Q: What does PET-OMAD-S (machine-learned potential) give for tetragonal P2 Sc1 Zr1 (P4/mmm)?
A: The elastic constant C44 is 42.57 GPa, the Poisson's ratio (Hill average) is 0.265, the longitudinal speed of sound in a polycrystal is 6.792 km/s, the transverse speed of sound in a polycrystal is 3.839 km/s and the elastic Debye temperature is 485.9 K.

Task: estimate the DFT (r2SCAN) result for CdZnGe2As4 (I-4).
Answer: elastic constant C44 48.58 GPa, Poisson's ratio (Hill average) 0.263, longitudinal speed of sound in a polycrystal 4.591 km/s, transverse speed of sound in a polycrystal 2.603 km/s and elastic Debye temperature 299.2 K

Task: estimate the SevenNet-0 (machine-learned potential) result for tetragonal Co1 Ga1 Ge1 (P4/nmm).
Answer: elastic constant C44 32.78 GPa, Poisson's ratio (Hill average) 0.376, longitudinal speed of sound in a polycrystal 4.688 km/s, transverse speed of sound in a polycrystal 2.089 km/s and elastic Debye temperature 287.1 K

Q: What does DFT (PBEsol) give for MgAgBi (F-43m)?
A: The elastic constant C44 is 24.75 GPa, the Poisson's ratio (Hill average) is 0.361, the longitudinal speed of sound in a polycrystal is 3.284 km/s, the transverse speed of sound in a polycrystal is 1.530 km/s and the elastic Debye temperature is 177.0 K.

Task: estimate the MACE-MPA-0 (machine-learned potential) result for tetragonal Cr1 Ge1 Mn2 N1 (I4/mcm) (remark: doubtful).
Answer: elastic constant C44 55.03 GPa, Poisson's ratio (Hill average) 0.265, longitudinal speed of sound in a polycrystal 5.420 km/s, transverse speed of sound in a polycrystal 3.066 km/s and elastic Debye temperature 455.9 K

Q: What does PET-OMat-S (machine-learned potential) give for tetragonal Ge2 Hf1 Ta2 Ti1 (I4mm)?
A: The elastic constant C44 is 52.27 GPa and the Poisson's ratio (Hill average) is 0.329.

Task: estimate the DFT (r2SCAN) result for WO3 (P4/nmm).
Answer: elastic constant C44 62.13 GPa, Poisson's ratio (Hill average) 0.262, longitudinal speed of sound in a polycrystal 6.721 km/s, transverse speed of sound in a polycrystal 3.815 km/s and elastic Debye temperature 523.9 K
Experimentally, WO3 (phase not stated) has a Debye temperature of 380 K (1 to 55 K, calorimetric, heat capacity).

Task: estimate the PET-OMat-S (machine-learned potential) result for rhombohedral In1 Mg2 N1 (R-3m).
Answer: elastic constant C44 9.47 GPa and Poisson's ratio (Hill average) 0.292

Task: estimate the PET-OMat-S (machine-learned potential) result for rhombohedral Au1 Fe1 Pt2 (R-3m).
Answer: elastic constant C44 30.28 GPa, Poisson's ratio (Hill average) 0.373, longitudinal speed of sound in a polycrystal 3.737 km/s, transverse speed of sound in a polycrystal 1.679 km/s and elastic Debye temperature 226.4 K

Task: estimate the MACE-MPA-0 (machine-learned potential) result for Rh2In2Sn (P4/mbm).
Answer: elastic constant C44 47.04 GPa, Poisson's ratio (Hill average) 0.432, longitudinal speed of sound in a polycrystal 3.636 km/s, transverse speed of sound in a polycrystal 1.260 km/s and elastic Debye temperature 159.1 K

Q: What does MACE-MPA-0 (machine-learned potential) give for rhombohedral C1 Hf3 N2 Zr1 (R3m)?
A: The elastic constant C44 is 83.15 GPa, the Poisson's ratio (Hill average) is 0.288, the longitudinal speed of sound in a polycrystal is 5.542 km/s, the transverse speed of sound in a polycrystal is 3.023 km/s and the elastic Debye temperature is 419.2 K.

Task: estimate the MACE-MPA-0 (machine-learned potential) result for trigonal Ru3 Sc1 Sn2 (P-3m1).
Answer: elastic constant C44 87.82 GPa, Poisson's ratio (Hill average) 0.293, longitudinal speed of sound in a polycrystal 5.524 km/s, transverse speed of sound in a polycrystal 2.988 km/s and elastic Debye temperature 389.4 K